RbKHgSb [F-43m, No. 216] was studied in LAK (remark: doubtful: it includes the strain energy of another functional's geometry), where its formation energy equals -0.3 eV per atom.

Sr2CoZnO2Te2 [P3m1, No. 156] was studied in HSE, where its formation energy equals -1.8 eV per atom.

Within GGA-PBEsol, Cu2CdGeSeS3 [P1, No. 1] (P1 atomic arrangement with 50% mixed pairs) is found to have a formation energy of -0.4 eV per atom.

Within GGA-PBEsol, Ga2Si2O7 [C2/m] is found to have a formation energy of -2.4 eV per atom.

Within LDA, ScAuHg [P4/mmm, No. 123] is found to have a formation energy of -0.7 eV per atom.

Within vdW-DF3-opt1, Sn4C2AsSe [P-6m2, No. 187] (remark: doubtful: it includes the strain energy of another functional's geometry) is found to have a formation energy of 0.6 eV per atom.

Within GGA-PBEsol, C15 PuNi2 [Fd-3m] is found to have a formation energy of -0.4 eV per atom.

Within PET-OMat-S (machine-learned potential), La2Cr2C3 [C2/m, No. 12] is found to have a formation energy of -0.2 eV per atom.

Within GGA-PBEsol, In4AlN3As2 [Cm, No. 8] is found to have a formation energy of -0.1 eV per atom.

TaCoIrAl5 [P1] was studied in MACE-MPA-0 (machine-learned potential) (remark: doubtful: it relaxed to a cell whose proportions differ from the given one's by over 8%), where its formation energy equals -0.4 eV per atom.

InAlB2P4 [I-42m, No. 121] was studied in MACE-MPA-0 (machine-learned potential), where its formation energy equals -0.1 eV per atom.

TaNiTe5 [Cmcm, No. 63] was studied in r2SCAN+rVV10, where its formation energy equals -0.3 eV per atom.

Within HSE, SrMg2P2O8 [P-3, No. 147] is found to have a formation energy of -2.9 eV per atom.

Within r²SCAN, SrCrF6 [Fm-3m, No. 225] is found to have a formation energy of -3.3 eV per atom.

SnNi2AuIn2 [Cmmm, No. 65] was studied in TPSS (remark: doubtful: it includes the strain energy of another functional's geometry), where its formation energy equals -0.1 eV per atom.

Cu8Sn [I4/mmm, No. 139] was studied in optB88-vdW (remark: doubtful: it includes the strain energy of another functional's geometry), where its formation energy equals 0.0 eV per atom.